DFT results

HF-modified H-Si(111) (originally one H on each top Si, 0.9 HF/nm² added), recoil ejection of F from the surface, F recoil perpendicular to and away from the surface, outermost site, 1 F–Si surface bond, cell area 1.15 nm², 0 K | DFT-r2SCAN | length of the F-Si bond anchoring it to the surface prior to recoil: 1.63 angstrom | Bader charge on the kicked F atom before the kick: -0.86 e